splitting of chemisorbed SiCl₂I₂ into adsorbed SiCl₂I and an iodine adatom on Si-terminated Mo₅Si₃(110)
functional: rev-vdW-DF2
remark: DFT didn't follow the whole path
Si-I bond length in the transition state (breaking bond): 2.89 angstrom
ν_imag of the transition state (magnitude, slab frozen): 43 cm⁻¹
net Bader charge of the adsorbate at the transition state: -0.29 e
zero-point vibrational energy correction to the forward reaction barrier: -0.01 eV